According to GGA-PBEsol, a Sr_{La} center in cubic B6La (Pm-3m) (1-in-4 replacement) (remark: doubtful) has a ΔE_sub of 0.77 eV.